Calculated properties

unsupported (111) nanosheet comprising 5 cationic layers of orthorhombic Pca21-Hf0.5Zr0.5O2, polar axis c, Hf and Zr in alternate planes, at +3% biaxial strain, with 1 × (OH⁻ added on the positive face and H⁺ added on the negative face) per 48 Å² cell by LDA on r²SCAN+rVV10 geometries (remark: not checked against measurements) => energy of the equally strained crystal that it was cut from relative to the bulk monoclinic (P21/c) phase without strain 138.3 meV per cation
slab model of the tetragonal ZrO2 (001) surface (P42/nmc, free-standing, 6 cation layers), planes indexed in a 3.6 × 3.6 × 5.2 Å lattice, strained by +3% along both in-plane axes, bare surfaces, constrained to retain its symmetry by one-shot HSE06 on r²SCAN+rVV10 orbitals and geometries (remark: not checked against measurements) => energy of the equally strained crystal that it was cut from relative to the bulk monoclinic (P21/c) phase without strain 217.1 meV per cation
c-HfO2 (111) slab in vacuum (Fm-3m, 5 cation layers), at +1.5% biaxial strain, bare, held to its symmetry by r²SCAN+rVV10 (remark: not checked against measurements) => energy of the equally strained crystal that it was cut from relative to the bulk monoclinic (P21/c) phase without strain 217.9 meV per cation